the gas-phase ion-pair formation e⁻ + Mo(NtBu)H → MoH⁻ + NtBu⁺ (rearranged) + e⁻ | PBE0-D3(BJ)//ωB97X-D3(BJ) (remark: not checked against measurements; a ground state's spin is unsure) | thermodynamic threshold (T = 0 K) 9.45 eV
gas-phase dissociative electron attachment e⁻ + Hf(EtCp)(NMe2)2 → Hf(EtCp)(NMe2) + NMe2⁻ | r2SCAN-D4//ωB97X-D3(BJ) (remark: not checked against measurements) | thermodynamic threshold (T = 0 K) 3.54 eV